DFT results

Y2ZnAlC (P4/mmm); vdW-DF2; volume per atom: 20.4 Å³/atom
RbGeSbBr$_6$ (P312, No. 149), under uniaxial strain of +2% in the [0001] direction; optB88-vdW (remark: doubtful: it relaxed to a cell whose proportions differ from the given one's by over 8%); volume per atom: 37.8 Å³/atom
SnPb2O4 (P1), +4.5% biaxial strain in the (001) plane; r2SCAN+rVV10; calculated E$_g$: 2.00 eV
Cu$_2$GaAlSe$_2$S$_2$ (P1, No. 1); PBEsol; volume per atom: 19.7 Å³/atom
Lu3AgO6 (P-1); WC (remark: doubtful); reciprocal of the direction-averaged inverse hole effective mass: 1.319 m0
LiIBr2 (P6_3/mmc), +2% uniaxial deformation along [1-100]; r2SCAN; E$_{strained}$ − E$_{unstrained}$: 0.694 meV atom⁻¹; uniaxial tensile stress (negative in compression): 0.344 GPa
CsRbLi2Te2 (P4mm); r2SCAN; conduction-band effective mass: 0.27 m0
Cu$_{10}$CoNi (I4/mmm, No. 139), cell parameters taken from Ir$_{10}$CoNi; r2SCAN; magnetic moment per atom: 0.22 Bohr magnetons per atom